compound & functional & remark & result \\
\hline
tetragonal SrGa$_4$(112)/cubic scandium trialuminide (100) & r²SCAN+rVV10 & - & separation work 1.74 J m⁻²; smallest cross-interface atomic separation 2.59 Å; work function of SrGa$_4$ minus that of ScAl$_3$ -0.618 eV \\
R-3m Bi3Se4(0001) on Pm-3n Nb3Sn(111) & r²SCAN+rVV10 & - & separation work 2.96 J m⁻²; smallest cross-interface atomic separation 2.59 Å; work function of Bi$_3$Se$_4$ minus that of Nb$_3$Sn 1.28 eV \\
tetragonal tin(100)/cubic ZrRu(110) & r²SCAN+rVV10 & - & separation work 2.48 J m⁻²; smallest cross-interface atomic separation 2.61 Å; work function of Sn minus that of ZrRu -0.153 eV \\
F-43m AlP(110) on R-3m RbLaO2(10-14) & r²SCAN+rVV10 & - & separation work 0.794 J m⁻²; smallest cross-interface atomic separation 1.74 Å; interfacial dipole shift 2.14 eV \\
cadmium(0001)/strontium hafnate (001) (orthorhombic perovskite structure) stack & r²SCAN+rVV10 & this method failed a lab check: a work of adhesion's change between two substrates & ideal work of separation (W$_{sep}$) 0.660 J m⁻²; W$_{adh}$ (upper limit 2 × metal surface energy) 0.660 J m⁻²; θ$_c$ 64.2 degrees \\
3R-CuCrO$_2$(1$\bar{1}$02)/half-Heusler LiAlSi(100) & r²SCAN+rVV10 & - & separation work 1.41 J m⁻²; smallest cross-interface atomic separation 1.79 Å; interfacial dipole shift -0.151 eV \\
Fm-3m Pt(111) on P21/m TaSe3(10-1) & r²SCAN+rVV10 & - & separation work 0.917 J m⁻²; smallest cross-interface atomic separation 2.37 Å; work function of Pt minus that of TaSe$_3$ 0.531 eV \\
tetragonal barium molybdate (101)/rhombohedral GST124(0001) & r²SCAN+rVV10 & - & separation work 0.279 J m⁻²; smallest cross-interface atomic separation 3.22 Å; interfacial dipole shift -0.392 eV \\
I4/mcm TlInTe2(110) on I4/mcm KInTe2(110), fit 2 & r²SCAN+rVV10 & - & separation work 0.631 J m⁻²; smallest cross-interface atomic separation 3.63 Å; interfacial dipole shift 1.33 eV \\
trigonal erbium oxyselenide (01$\bar{1}$1)/trigonal AgScSe$_2$(10$\bar{1}$4) & r²SCAN+rVV10 & - & separation work 0.996 J m⁻²; smallest cross-interface atomic separation 2.03 Å; interfacial dipole shift -0.509 eV \\
cubic germanium(110)/B3 beryllium telluride (110) & r²SCAN+rVV10 & - & separation work 1.61 J m⁻²; smallest cross-interface atomic separation 2.24 Å; interfacial dipole shift 0.408 eV \\
Cmc21 SrBi2Ta2O9(100) on Cmce Bi2TeO6(010) & r²SCAN+rVV10 & - & separation work 2.84 J m⁻²; smallest cross-interface atomic separation 2.30 Å; interfacial dipole shift 0.366 eV \\
P21/c Ca3WO6(010) on Ia-3 Gd2O3(110) & r²SCAN+rVV10 & - & separation work 1.53 J m⁻²; smallest cross-interface atomic separation 2.21 Å; interfacial dipole shift 0.961 eV \\
3C-Ag(110)/cubic barium zirconate (100), coincidence cell 2 & r²SCAN+rVV10 & this method failed a lab check: work of separation & separation work 1.07 J m⁻² \\
R-3m RbErS2(0001) on Fm-3m SrF2(111) & r²SCAN+rVV10 & - & separation work 0.211 J m⁻²; smallest cross-interface atomic separation 3.02 Å; interfacial dipole shift -0.405 eV \\
inverse perovskite Ti$_3$InN(100)/cubic germanium telluride (100), coincidence cell 3 & r²SCAN+rVV10 & this method failed a lab check: work of separation & separation work 2.12 J m⁻² \\
rhombohedral alumina(01$\bar{1}$2)/orthorhombic aluminum tetraoxycarbide (110) & r²SCAN+rVV10 & - & separation work 1.74 J m⁻²; smallest cross-interface atomic separation 1.80 Å; interfacial dipole shift 0.358 eV \\
cubic LaZn(110)/orthorhombic cobalt sulfarsenide (010) & r²SCAN+rVV10 & this method failed a lab check: work of separation & separation work 2.10 J m⁻² \\
orthorhombic Zr$_3$AlN(001)/cubic lanthanum dihydride (111) & r²SCAN+rVV10 & - & separation work 1.72 J m⁻²; smallest cross-interface atomic separation 1.98 Å; work function of Zr$_3$AlN minus that of LaH$_2$ 1.37 eV \\
hexagonal chromium antimonide (10$\bar{1}$1)/cubic titanium nitride (100) & r²SCAN+rVV10 & - & separation work 2.05 J m⁻²; smallest cross-interface atomic separation 1.94 Å; work function of CrSb minus that of TiN 0.681 eV \\
cubic HfRu(110)/B3 aluminum antimonide (110) & r²SCAN+rVV10 & this method failed a lab check: work of separation & separation work 2.42 J m⁻² \\
hexagonal Zr$_5$Al$_3$C(10$\bar{1}$0)/monoclinic tantalum triselenide (001) & r²SCAN+rVV10 & - & separation work 1.80 J m⁻²; smallest cross-interface atomic separation 2.34 Å; work function of Zr$_5$Al$_3$C minus that of TaSe$_3$ -0.964 eV \\
R-3m TlBiS2(0001) on Fm-3m Rb2TeCl6(111) & r²SCAN+rVV10 & - & separation work 0.153 J m⁻²; smallest cross-interface atomic separation 3.58 Å; interfacial dipole shift 0.182 eV \\
orthorhombic rhodium(III) sulfide (100)/monoclinic gallium oxide (100) & r²SCAN+rVV10 & - & separation work 0.545 J m⁻²; smallest cross-interface atomic separation 2.56 Å; interfacial dipole shift 0.616 eV \\
rhombohedral bismuth selenide (0001)/tetragonal BaHfN$_2$(001) & r²SCAN+rVV10 & - & separation work 0.520 J m⁻²; smallest cross-interface atomic separation 3.33 Å; interfacial dipole shift 2.22 eV \\
tetragonal titanium hydride (101)/orthorhombic Bi$_2$TeO$_6$(110) & r²SCAN+rVV10 & this method failed a lab check: work of separation & separation work 2.20 J m⁻² \\
In(101) on SrSnO3(001) (orthorhombic perovskite structure) & r²SCAN+rVV10 & this method failed a lab check: a work of adhesion's change between two substrates & ideal work of separation (W$_{sep}$) 1.12 J m⁻²; W$_{adh}$ (upper limit 2 × metal surface energy) 1.03 J m⁻²; θ$_c$ 0 degrees \\
molybdenum(110)/hafnium nitride (001) (rock salt structure) stack & r²SCAN+rVV10 & - & ideal work of separation (W$_{sep}$) 3.69 J m⁻²; W$_{adh}$ (upper limit 2 × metal surface energy) 3.69 J m⁻²; θ$_c$ 84.6 degrees; metal–substrate distance 2.32 Å \\
rhombohedral NaInS$_2$(10$\bar{1}$4)/cubic magnesium aluminate (110) & r²SCAN+rVV10 & - & separation work 1.06 J m⁻²; smallest cross-interface atomic separation 2.13 Å; interfacial dipole shift 0.186 eV \\
tetragonal Ti$_4$O$_5$(100)/cubic titanium nitride (100), coincidence cell 2 & r²SCAN+rVV10 & - & separation work 2.04 J m⁻²; smallest cross-interface atomic separation 2.04 Å; work function of Ti$_4$O$_5$ minus that of TiN -0.0386 eV \\
rhombohedral strontium cyanamide (01$\bar{1}$2)/orthorhombic antimony selenide (101) & r²SCAN+rVV10 & - & separation work 0.371 J m⁻²; smallest cross-interface atomic separation 2.33 Å; interfacial dipole shift -1.13 eV \\
Fm-3m NaCl(100) on P4/nmm NdOBr(001) & r²SCAN+rVV10 & - & separation work 0.332 J m⁻²; smallest cross-interface atomic separation 2.91 Å; interfacial dipole shift -0.342 eV \\